First-principles data

Q: What does transition-state theory on RPBE//r2SCAN+rVV10 give for the etch step (*Si)3SiH + MeOH(g) → (*Si)3Si(OCH3) + H2(g) (MeOH replacing H) on Si(111), with one H on each top Si atom (1.15 nm² cell) (remark: r2SCAN+rVV10 missed its lab check on barriers)?
A: The log10 of the rate of crossing the barrier in s⁻¹ (from the gas at 1 Torr, per free site, 25 °C) is -28.5, the log10 of the rate of crossing the barrier in s⁻¹ (from the gas at 1 Torr, per free site, 250 °C) is -15.7 and the log10 of the rate of crossing the barrier in s⁻¹ (from the gas at 1 Torr, per free site, 600 °C) is -8.6.